DFT results

Crystal; Symmetry; Theory; Spectral extent of optical hyperbolicity [eV]; Interband ε2 averaged over 800–2500 nm
intermetallic Ca₄LaAg₅; P4/mmm; r²SCAN; 0.00; 22
intermetallic LaPd₉Sn₂; P4/mmm; r²SCAN; 0.00; 37
cesium copper cadmium bromide Cs₃Cu₂CdBr₉; P3̄m1; r²SCAN+U+rVV10; 0.00; 4.9
intermetallic SrInBi₄; Cmcm; r²SCAN+rVV10; 0.00; 57